[DFT (PBEsol)] In2GaAsPSb (Pm), 1 + 1 superlattice: average distance d_avg from P to the 4 nearest atoms = 2.519 Å, average distance d_avg from As to the 4 nearest atoms = 2.584 Å
[DFT (PBEsol)] InGa2AlP4 (Pm): average distance d_avg from P to the 4 nearest atoms = 2.408 Å
[DFT (PBE)] In2GaAlAs2P2 (Pmm2, orthorhombic), m/n superlattice, m = 2, n = 2: average distance d_avg from P to the 4 nearest atoms = 2.500 Å
[DFT (PBEsol)] In6PNAs4 (Pmm2, orthorhombic), m/n superlattice, m = 2, n = 2: average distance d_avg from P to the 4 nearest atoms = 2.522 Å